First-principles data

crystal & case & method & remark & ¹⁷O QCC (C_Q) [MHz] \\
\hline
amorphous phase of In-Ga-Zn-O with 5:1:3 cation stoichiometry & O atom (bonded to 4 In; 2.95 Å from the defect) at an O vacancy (charge 0; the missing O was bonded to 4 In; nearest metals In at 1.8 Å, In at 1.9 Å, In at 1.9 Å, In at 3.6 Å and In at 3.7 Å) & LAK on r2SCAN geometries & such values missed their lab check; a learned potential made the glass & 3.21 \\